Calculated properties

With derived from AFQMC on cohesion (with the RPA's size correction), we obtain for LiNbO3-type ZnGeO3 (space group R3c) a correlation part of the cohesive energy of 1.96 eV per atom.
Calculations on ZrCoNi4 (space group P63mc) with r²SCAN yield a volume per atom of 12.4 Å^3/atom.
With r²SCAN, we obtain for the Na₂O₆OsV (221̄) surface (space group C2/m) an ionisation energy of 5.24 eV.
Calculations on Ni₂O₅W (space group P1̄) with r²SCAN+rVV10 yield a net spin moment of 0.00 Bohr magnetons per atom.
With r²SCAN, we obtain for rhombohedral BaCeO3 (space group R-3c) a ρ_calc of 6.29 g/cm3, an energy above the lowest-energy combination of other phases of -36 meV atom⁻¹ and a cohesive energy of 6.33 eV per atom. Measurements on BaCeO3 (tetragonal) find a density of 6.363 g/cm³.
With derived from diffusion Monte Carlo on cohesion (with LDA's fixed nodes) and from the RPA on formation and cohesion (on r²SCAN's orbitals), we obtain for corundum (Al₂O₃) a RPA underestimate of E_coh of 0.31 eV per atom.
Calculations on La₂O₅Pt (space group P2₁) with r²SCAN yield a ρ_calc of 8.51 g/cm3, an energy above the lowest-energy combination of other phases of 15 meV atom⁻¹ and a cohesive energy of 6.07 eV per atom.
Calculations on O₆SiSr₂Ti (space group P4/mmm) with r²SCAN yield a calculated VBM–CBM gap of 1.96 eV.